Crystal	System	Functional	Remark	Result
gaseous CoCp(CO)(py)	name: carbonyl(cyclopentadienyl)(pyridine)cobalt	PBE0-D3(BJ)//ωB97X-D3(BJ)	not checked against measurements; a ground state's spin is unsure	ionization energy without geometry relaxation 6.08 eV; adiabatic IP 5.55 eV; EA_v 0.31 eV; EA_adiab 0.70 eV
gaseous BMe2(NiPr2)	name: (diisopropylamino)dimethylborane	B2GP-PLYP-D3(BJ)//ωB97X-D3(BJ)	-	ionization energy without geometry relaxation 8.61 eV
gaseous CoMe(CO)3	name: tricarbonyl(methyl)cobalt	CCSD(T)//ωB97X-D3(BJ)	not checked against measurements; a large triples correction; a ground state's spin is unsure	ionization energy without geometry relaxation 7.97 eV; adiabatic IP 7.73 eV
gaseous MgCp(NEt2)	name: (cyclopentadienyl)(diethylamido)magnesium	B2GP-PLYP-D3(BJ)//ωB97X-D3(BJ)	not checked against measurements	ionization energy without geometry relaxation 7.01 eV; adiabatic IP 6.76 eV
gaseous Fe(CO)3(thf)	name: tricarbonyl(tetrahydrofuran)iron	PBE0-D3(BJ)//ωB97X-D3(BJ)	not checked against measurements	ionization energy without geometry relaxation 6.90 eV; EA_v 0.21 eV; EA_adiab 0.77 eV; anion vertical electron detachment energy (VEDE) 1.32 eV
gaseous Hf(OMe)4(SMe2)	name: (dimethyl sulfide)tetramethoxohafnium	PBE0-D3(BJ)//ωB97X-D3(BJ)	not checked against measurements	ionization energy without geometry relaxation 8.43 eV; adiabatic IP 7.71 eV; AEA to a weakly bound anionic complex of fragments 0.04 eV; negative-ion vertical detachment energy (ion made up of loosely held fragments) 3.63 eV
gaseous IrCp(CO)(thf)	name: carbonyl(cyclopentadienyl)(tetrahydrofuran)iridium	PBE0-D3(BJ)//ωB97X-D3(BJ)	not checked against measurements	ionization energy without geometry relaxation 6.06 eV; adiabatic IP 5.82 eV; AEA to a weakly bound anionic complex of fragments 0.87 eV; negative-ion vertical detachment energy (ion made up of loosely held fragments) 2.00 eV
gaseous MgH(NiPr2)	name: (diisopropylamido)hydridomagnesium	r²SCAN-D4//ωB97X-D3(BJ)	not checked against measurements	ionization energy without geometry relaxation 7.10 eV; adiabatic IP 6.83 eV
gaseous Zr(NMe2)3(O2CH)	name: tris(dimethylamido)(formato)zirconium	r²SCAN-D4//ωB97X-D3(BJ)	not checked against measurements	ionization energy without geometry relaxation 7.23 eV; adiabatic IP 6.59 eV
gaseous BMe2(dmae)	name: (2-dimethylaminoethoxy)dimethylborane	r²SCAN-D4//ωB97X-D3(BJ)	not checked against measurements	ionization energy without geometry relaxation 8.12 eV; adiabatic ionization energy (cation is a weakly bound complex of fragments) 7.47 eV
gaseous SiMe3(OtBu)	name: (tert-butoxy)trimethylsilane	CCSD(T)//ωB97X-D3(BJ)	not checked against measurements	ionization energy without geometry relaxation 9.68 eV; adiabatic IP 9.09 eV
gaseous Fe(OAc)3	name: tris(acetato)iron	B2GP-PLYP-D3(BJ)//ωB97X-D3(BJ)	not checked against measurements; spin-contaminated	ionization energy without geometry relaxation 10.56 eV; adiabatic IP 9.21 eV
gaseous Mn(iPr-amd)2	name: bis(N,N'-diisopropylacetamidinato)manganese	PBE0-D3(BJ)//ωB97X-D3(BJ)	not checked against measurements	ionization energy without geometry relaxation 6.55 eV; adiabatic IP 5.92 eV
gaseous SbCl3(OMe2)	name: trichloro(dimethyl ether)antimony	ωB97M-V//ωB97X-D3(BJ)	not checked against measurements	ionization energy without geometry relaxation 9.94 eV; adiabatic IP 9.32 eV; EA_v 0.12 eV; AEA to a weakly bound anionic complex of fragments 1.71 eV; negative-ion vertical detachment energy (ion made up of loosely held fragments) 3.80 eV
gaseous Hf(SiCl3)(NMe2)3	name: tris(dimethylamido)(trichlorosilyl)hafnium	r²SCAN-D4//ωB97X-D3(BJ)	not checked against measurements	ionization energy without geometry relaxation 7.60 eV; adiabatic ionization energy (AIE) including structural rearrangement of the cation 7.14 eV; EA_adiab 0.54 eV; anion vertical electron detachment energy (VEDE) 1.27 eV
gaseous MoO2H(iPr-amd)	name: (N,N'-diisopropylacetamidinato)hydridodioxomolybdenum	PBE0-D3(BJ)//ωB97X-D3(BJ)	not checked against measurements	ionization energy without geometry relaxation 8.30 eV; adiabatic ionization energy (AIE) including structural rearrangement of the cation 6.12 eV; EA_adiab 0.98 eV; anion vertical electron detachment energy (VEDE) 2.21 eV
gaseous LaEt3	name: triethyllanthanum	ωB97M-V//ωB97X-D3(BJ)	not checked against measurements	ionization energy without geometry relaxation 7.49 eV; adiabatic IP 6.61 eV; EA_adiab 0.08 eV; anion vertical electron detachment energy (VEDE) 0.47 eV
gaseous Sc(allyl)3	name: tris(allyl)scandium	r²SCAN-D4//ωB97X-D3(BJ)	not checked against measurements	ionization energy without geometry relaxation 7.10 eV; adiabatic IP 7.00 eV; EA_adiab 0.57 eV; anion vertical electron detachment energy (VEDE) 0.71 eV
gaseous La(vinyl)3	name: trivinyllanthanum	r²SCAN-D4//ωB97X-D3(BJ)	not checked against measurements	ionization energy without geometry relaxation 7.72 eV; adiabatic ionization energy (AIE) including structural rearrangement of the cation 4.38 eV; EA_v 0.40 eV; EA_adiab 0.51 eV; anion vertical electron detachment energy (VEDE) 0.62 eV
gaseous SnMe3(NiPr2)	name: (diisopropylamido)trimethyltin	r²SCAN-D4//ωB97X-D3(BJ)	not checked against measurements	ionization energy without geometry relaxation 6.89 eV; adiabatic IP 6.49 eV
gaseous As(NEtMe)2(OH)	name: bis(ethylmethylamino)(hydroxy)arsine	B2GP-PLYP-D3(BJ)//ωB97X-D3(BJ)	not checked against measurements	ionization energy without geometry relaxation 7.97 eV; adiabatic IP 7.30 eV
gaseous NbCl5(C2H4)	name: pentachloro(ethylene)niobium	PBE0-D3(BJ)//ωB97X-D3(BJ)	not checked against measurements	ionization energy without geometry relaxation 10.32 eV; adiabatic ionization energy (AIE) including structural rearrangement of the cation 9.01 eV; EA_v 2.74 eV; EA_adiab 3.16 eV; anion vertical electron detachment energy (VEDE) 3.41 eV
gaseous SnH3(hmds)	name: (bis(trimethylsilyl)amido)trihydridotin	PBE0-D3(BJ)//ωB97X-D3(BJ)	not checked against measurements	ionization energy without geometry relaxation 8.21 eV; adiabatic IP 7.73 eV; EA_adiab 0.16 eV; anion vertical electron detachment energy (VEDE) 1.86 eV
gaseous W(CO)4(PMe3)	name: tetracarbonyl(trimethylphosphine)tungsten	ωB97M-V//ωB97X-D3(BJ)	not checked against measurements	ionization energy without geometry relaxation 7.20 eV; EA_v 1.32 eV; EA_adiab 1.52 eV; anion vertical electron detachment energy (VEDE) 1.83 eV